Calculated properties

We ran DD-r2SCAN on the complex formed by As on the N site and Zn on the Ga site in gallium(III) nitride (in its lowest form at each charge) (remark: not checked against measurements) and found that its lowest principal elastic dipole moment at charge 0 (positive sign: defect expands the lattice) is 16.9 eV, its second-largest principal component of the elastic dipole tensor for charge state 0 (positive if the defect expands the lattice) is 23.7 eV and its highest principal component of the elastic dipole tensor, P_max (charge state 0, positive for expansion of the host) is 25.3 eV.